Simulation summary

With PBE0-D3(BJ)/SMD//B3LYP-D4, we obtain for the aqueous cleavage of the Nb-N bond of NbO(OH)2-NHNbO(OH)2 (a cluster model of the oxidised surface of a nitride of Nb) by HF (3 further explicit waters, etchant at 1 mol/L, a path on which the metal first binds the new group) (remark: this method missed its lab check; the metal has fewer neighbors than in many solids, so may react far more easily than its film; the metal may hold too few waters; ωB97M-V's barriers on metals are below measured ones; forms with a further bridge, which can be much lower, were left out) a Gibbs energy barrier at 25 °C (largest rise from the reactants or any minimum reached first) of 27.2 kJ/mol and a log10 of the Eyring rate per bond in s⁻¹ (25 °C, 1 mol/L of etchant) of 8.0.